Simulation summary

atomic H adsorbed on α-cristobalite SiO2(101) with 4.9 Si-CH3 per nm², coverage 0.61 per nm² | r²SCAN+rVV10 (remark: at best metastable, as a reacted form is lower in r2SCAN+rVV10) | deformation energy of the surface: 0.00 eV | interaction energy of the deformed adsorbate and surface: -0.10 eV | nonlocal dispersion term of the adsorption energy: -0.04 eV | zero-point energy change on adsorption: 0.04 eV | highest harmonic wavenumber of the adsorbate: 262 cm-1